Computed values

1. monoclinic hafnium(IV) oxide [P2_1/c], Na replacing Hf, total magnetic moment 3 μB for q = +2 and 2 μB for q = +1: HISS (remark: the spin is unsure; the same atoms are lower as another defect; the host also self-traps holes; from an extrapolated curve; such barriers missed their lab check, and real ones can be far lower) classical barrier to hole trapping by the defect in charge state +1, from configuration-coordinate curves 0.05 eV, Marcus hole-capture barrier, q = +1 0.06 eV
2. 4-layer stack of InSe in AbbA BccB CaaC BccB stacking, site letters run upward through the stack, cations lowercase and anions uppercase: r2SCAN+rVV10 in-plane lattice parameter a constrained to the monolayer value 4.005 Å
3. surface decomposition of SiBrI2* to SiI2* + Br* on the Si termination of tetragonal-phase MoSi2(112): harmonic transition-state theory on r2SCAN+rVV10//rev-vdW-DF2 (remark: the same calculation in rev-vdW-DF2 missed its lab check on barriers; the surface itself rearranges) log₁₀ of the forward rate constant kf (s⁻¹) at 200 °C 6.7, log₁₀ of the forward rate constant kf (s⁻¹) at 300 °C 7.7, log₁₀ of the forward rate constant kf (s⁻¹) at 400 °C 8.4
4. single gas-phase pair of neutral Ar and Ca atoms, lowest-lying state found, unrestricted orbitals: scalar-relativistic r2SCAN number of excess majority-spin electrons at a distance of 0.25 Å 2, number of excess majority-spin electrons at a distance of 0.3 Å 2, number of excess majority-spin electrons at a distance of 0.35 Å 0.00, number of excess majority-spin electrons at a distance of 0.4 Å 0.00, number of excess majority-spin electrons at a distance of 0.45 Å 0.00, number of excess majority-spin electrons at a distance of 0.6 Å 4
5. AlN(0001) with NH3 adsorbed on a quarter of the first-layer Al atoms and NH2 on all the others, surface N atom (bonded to 2 H and Al, and to B of the adsorbate; donating 2 H bonds to N; 0.1 Å above the adsorbate-free surface's top heavy atom) beside intact adsorbed BF3, coverage = 1.00/nm2: r2SCAN ΔSCF on r2SCAN+rVV10 geometries (remark: its lab check passed, but had no case like this; the slab has an unscreened polarization field; the slab's own field lowers the top's lines by roughly 0.55 eV against the substrate's) N 1s core-level binding energy (CLBE, from the surface's pre-adsorption vacuum level, aligned to one measured peak) 402.52 eV, N 1s chemical shift referenced to the substrate's own N 1s line 1.82 eV, initial-state contribution to the N 1s core-level shift relative to the substrate peak 0.83 eV
6. MeCHO adsorbed on TiN(111), with a full layer of O in the places of the next N, undissociated, 1.08 molecules/nm²: vdW-DF2 (remark: an idealized termination; a bond of the surface opens) length of the shortest adsorbate-to-surface O-Ti bond 1.98 Å
7. AlPt [P2_13], freestanding 2.93-nm-thick (100)-oriented thin film, 24 atomic planes, Al/Pt-terminated top and bottom, each cut 0.92 Å above the next Al/Pt plane, 300 K, J ∥ higher-σ in-plane <100> axis, site-projected within atomic spheres: r2SCAN relative contribution of atomic layer 19 from the top (aluminum and platinum) to the ballistic conductance 3.9 %, relative contribution of atomic layer 20 from the top (aluminum and platinum) to the ballistic conductance 4.7 %, relative contribution of atomic layer 21 from the top (aluminum and platinum) to the ballistic conductance 5.9 %, relative contribution of atomic layer 22 from the top (aluminum and platinum) to the ballistic conductance 5.7 %, relative contribution of atomic layer 23 from the top (aluminum and platinum) to the ballistic conductance 8.9 %, relative contribution of atomic layer 24 from the top (aluminum and platinum) to the ballistic conductance 8.3 %
8. amorphous In-Ga-Zn-O (In:Ga:Zn = 4:1:1), O atom (bonded to 3 In; 3.96 Å from the defect) at an O vacancy holding one H (charge -1; as H on metal; the missing O was bonded to 2 In and 2 Ga; nearest metals Ga at 1.8 Å, Ga at 2.2 Å, In at 2.3 Å, In at 2.3 Å and Ga at 3.4 Å): r2SCAN (remark: not checked against measurements; a learned potential made the glass; the structure isn't a minimum in HSE06; it may ionize in a larger cell; metals trap two of the electrons, and in HSE06 such forms are almost never as stable as charge +1; without the cell's charged background, about 0.2 eV higher per unit of positive charge; with the core hole its sign may differ) initial-state contribution to the O 1s binding energy shift from the average over O atoms in the defect-free film -0.44 eV, change in the atom's initial-state O 1s binding energy on introducing the defect -0.04 eV